Calculated properties

| crystal | method | nearest surface Ir distance from adsorbate C [Å] | max. C-C bond length (adsorbate) [Å] | r_max(C–H), adsorbate-internal bonds [Å] |
|---|---|---|---|---|
| cyclo[CCHCHCHCH](ads) on Ir(100) | rev-vdW-DF2 | 1.96 | 1.48 | 1.10 |